Formula  Space group  Case  Theory  Result
Zr5AuIn4  P4/mmm  -  r2SCAN  closest Zr–Au contact distance 2.97 Å; closest Zr–In contact distance 3.14 Å
ordered ZrI1.5Br1.5  P-62m  -  r²SCAN+rVV10  VB1–VB2 splitting 2.29 eV
C14H15BrO  P21  -  HSE06  calculated smallest direct band-gap energy E_g,dir 4.25 eV; calculated band gap in the presence of spin-orbit coupling 4.25 eV
CoFe2F8  I-42m  -  r²SCAN+U  AFM–PM transition temperature T_N 209 K; mean-field transition temperature T_MF 302 K; Curie-Weiss temperature θ_CW -333 K; magnon bandwidth W 39 meV; maximum magnon velocity 13 km s⁻¹; lowest magnon velocity 9.2 km s⁻¹
V6AuSb  Pm-3  121Sb Mössbauer spectrum  r2SCAN  Sb Mössbauer isomer shift with respect to InSb 3.15 mm/s; Sb Mössbauer quadrupole coupling constant e²qQ -1.01 mm/s; electric field gradient (EFG) V_zz at antimony nuclei 2.30 ×10²¹ V/m²; electric field gradient asymmetry η at the antimony nucleus 0.00
ScH3  Fm-3m  -  r2SCAN  DOS at the Fermi level 0.19 per eV per atom
ZrNbO4F  P2221  -  r2SCAN  bulk-to-shear modulus ratio 2.24; longitudinal speed of sound 7.15 km s⁻¹; S-wave velocity V_S 3.79 km s⁻¹; average sound velocity 4.23 km s⁻¹; Θ_D 531 K; glass limit of κ_lat 1.5 W/(m·K)
Mg2Pd  Fd-3m  -  r2SCAN  closest Mg–Pd contact distance 2.66 Å
TlPO3  P21/c  -  r2SCAN  band gap pressure coefficient 19.7 meV/GPa; calculated derivative of the band gap with respect to ln V -0.56 eV; calculated volume deformation potential of the minimum direct band gap -0.27 eV; hydrostatic bulk modulus 28.3 GPa
LaGe3  Cmcm  -  r2SCAN  number of 4p electrons per germanium atom in filled states 2.6; DOS-weighted average of E − E_F over occupied Ge 4p states -2.72 eV
La5FeAg2  Pbam  -  r2SCAN  formation enthalpy -0.06 eV/atom
HfZr4Ge4  P41212  -  r2SCAN  volume per atom 19.1 Å³ per atom
Ba8Y3Pt4O18  Pm-3m  -  r2SCAN  bulk modulus K 106 GPa
RhAs2O6  C2/m  -  r2SCAN  bulk modulus K 177 GPa
Rh2Pt3Cu  P4/mmm  -  r2SCAN  magnitude of the Rh spin magnetic moment with spin-orbit coupling 0.71 μB
CrF4  P21/c  -  r²SCAN+U+rVV10  magnetization M 0.40 Bohr magnetons per atom
ErMoO4Br  P-1  -  r2SCAN  m_e* 2.00 m0
C13H16N2O5  P-1  -  r²SCAN+rVV10  formation enthalpy -0.27 eV/atom
TaPd4Au4  I4/mmm  -  r2SCAN  elastic stiffness C11 223 GPa; elastic stiffness C12 133 GPa; elastic stiffness C13 162 GPa; elastic stiffness C33 245 GPa; elastic stiffness C44 77.3 GPa; elastic stiffness C66 47.2 GPa
Mg4PdIn3  P4/mmm  -  r2SCAN  electric field gradient (EFG) V_zz at palladium nuclei 3.77 ×10²¹ V/m²; electric field gradient asymmetry η at the palladium nucleus 0.00; size of the Pd NMR quadrupolar coupling C_Q 60.2 MHz; highest nuclear quadrupole resonance frequency of palladium 18.1 MHz
cubic K2Sn2O3  -  119Sn Mössbauer spectroscopy  r2SCAN  Sn isomer shift relative to CaSnO3 or SnO2 2.24 mm/s; tin quadrupole splitting Δ 1.81 mm/s; electric field gradient (EFG) V_zz at tin nuclei -21.8 ×10²¹ V/m²; electric field gradient asymmetry η at the tin nucleus 0.00
ordered Sr0.5Ca0.5Ag  P4/mmm  -  r2SCAN  Sr 4d partial density of states at the Fermi level per eV per Sr atom 1.09; Ca 3d partial density of states at the Fermi level per eV per Ca atom 0.76; Ag 4d partial density of states at the Fermi level per eV per Ag atom 0.033
KNiAu3(CN)6  P312  -  r2SCAN  N_V (300 K) 3.7e+19 per cm³; energy separation to the next valence band of the same spin 0.00 eV; ΔE to VB top of opposite spin 0.15 eV
Mg3Ni4Al  P4/mmm  -  r2SCAN  closest Ni–Al contact distance 2.46 Å; closest Mg–Ni contact distance 2.61 Å